A neutral Gd vacancy in KGdS2 [R-3m] (28-atom cell) was studied in r2SCAN+SOC (remark: doubtful), where its total magnetization of the cell equals 38.87 μB, its largest atomic spin magnetic moment equals 6.736 μB and its magnitude of the largest atomic orbital magnetic moment equals 0.004 μB.